Simulation summary

According to rev-vdW-DF2, CH$_3$CH(CH$_3$)O on the Si-terminated (111) surface of C54-phase TiSi$_2$ (remark: this method missed its lab check) has a formation energy (gas-phase references: CH$_4$, H$_2$O, H$_2$) of 0.98 eV.

At the r²SCAN+rVV10//rev-vdW-DF2 level, CCHCH$_2$CO* on Ru(0001) (remark: the same calculation in rev-vdW-DF2 missed its lab check) shows a formation energy (gas-phase references: CH$_4$, H$_2$O, H$_2$) of 3.86 eV.

According to rev-vdW-DF2, CH3N(C)CH2CNC adsorbed on Ni(111) (remark: this method missed its lab check) has a formation energy (gas-phase references: CH$_4$, NH$_3$, H$_2$) of 6.72 eV.

At the optB88-vdW//rev-vdW-DF2 level, CCCCC* on Mo(110) (remark: the same calculation in rev-vdW-DF2 missed its lab check) shows a formation energy (reference species: CH$_4$(g), H$_2$(g)) of 5.91 eV.

According to DFT-r2SCAN, interstitial O near the interface of amorphous HfO2 on amorphous InGaZnO4 (1.4 Å into the amorphous InGaZnO4 from interface 1, bonded to 1 O at charge +2, bonded to 1 Ga + 3 Zn at charge -2, Fermi level at the VBM of amorphous InGaZnO4, against O2 molecules) (remark: one site in one model; includes a wider rearrangement of the stack; the defect moves or rebonds away from this site; not checked against measurements) has an E$_f$ (q = -1) of 1.92 eV and an E$_f$ (q = -2) of 3.03 eV.

At the DD-PBE0 level, H$_2$ as a molecular interstitial in a low-density model of amorphous InGaZnO$_4$ at 5.53 g/cm³ (E$_F$ at the conduction band minimum, H$_2$ gas reservoir, average for sites adjoining voids) (remark: a learned potential made the glass; not checked against measurements) shows a formation energy of intact H$_2$ in charge state 0 of 0.04 eV.

According to HSE06 (relaxed in HSE06), fluorine interstitial (F_i) in a-In-Ga-Zn-O with In:Ga:Zn = 1:1:2 (site of a three-coordinate fluoride anion at charge -1, F bound to two Zn atoms at 2.00 and 2.14 Å and one Ga at 2.10 Å, Fermi energy at the conduction band edge, with respect to ½F$_2$) (remark: a learned potential made the glass; not checked against measurements; one site in one model; includes a lasting rearrangement of the glass) has an E$_f$ (q = -1) of -2.83 eV.

According to r²SCAN+rVV10//rev-vdW-DF2, TiI on the N/Ti-terminated (100) surface of TiN (remark: the same calculation in rev-vdW-DF2 missed its lab check) has an energy of formation from Ti(s), HI(g) and H$_2$(g) of -0.95 eV.

According to r²SCAN+rVV10//rev-vdW-DF2, adsorbed SiOH on silicon-terminated MoSi$_2$(10$\bar{1}$1) (hexagonal polymorph) (remark: the same calculation in rev-vdW-DF2 missed its lab check) has a formation energy (gas-phase references: H$_2$O, SiH$_4$, H$_2$) of -1.73 eV.

At the DD-PBE0 level, Cl on O's site in amorphous Ga-Zn oxide (Ga:Zn = 1:5) (at an O site originally bonded to Ga at 1.84 Å, Zn at 1.96 Å, Zn at 2.06 Å, Zn at 2.15 Å, Fermi level at the conduction band minimum, against ½Cl2 and ½O2) (remark: a learned potential made the glass; not checked against measurements; one site in one model) shows an E$_f$ (q = +1) of 2.45 eV.

According to optB88-vdW//rev-vdW-DF2, Mo(NH3)Cp adsorbed on Mo/N-terminated β-Mo2N(001) (remark: the same calculation in rev-vdW-DF2 missed its lab check) has an E$_f$ (vs. Mo(s), CH$_4$(g), NH$_3$(g), H$_2$(g)) of 4.44 eV.

According to RPBE//rev-vdW-DF2, Ir(CO)$_2$* on Ir(111) (remark: the same calculation in rev-vdW-DF2 missed its lab check) has an E$_f$ (vs. Ir(s), CH$_4$(g), H$_2$O(g), H$_2$(g)) of 3.26 eV.

At the r²SCAN+rVV10//rev-vdW-DF2 level, SiH$_2$Cl on Ni/Si-terminated NiSi(111) in the presence of preadsorbed CH$_2$CHCH$_2$ (1.7 × 10¹⁴ cm⁻²) (1.16 nm² surface supercell) (remark: the same calculation in rev-vdW-DF2 missed its lab check on clean surfaces) shows a formation energy (gas-phase references: SiH$_4$, HCl, H$_2$) of -1.90 eV and a change in E$_{ads}$ with respect to the pristine surface (positive = less strongly bound) of -0.02 eV.

At the rev-vdW-DF2 level, N-precovered Rh(111) (4.0 N per nm²) with adsorbed CHC (1.01 nm² surface supercell) (remark: this method missed its lab check on clean surfaces) shows a formation energy (reference species: CH$_4$(g), H$_2$(g)) of 2.87 eV and a change in E$_{ads}$ with respect to the pristine surface (positive = less strongly bound) of 0.43 eV.

According to rev-vdW-DF2, surface-bound CH$_2$CC on aluminum-terminated Al$_3$Ta(110) (remark: this method missed its lab check) has a formation energy (reference species: CH$_4$(g), H$_2$(g)) of 4.20 eV.

According to optB88-vdW//rev-vdW-DF2, surface-bound CH on silicon-terminated Mo$_5$Si$_3$(110) (remark: the same calculation in rev-vdW-DF2 missed its lab check) has a formation energy (reference species: CH$_4$(g), H$_2$(g)) of 0.96 eV.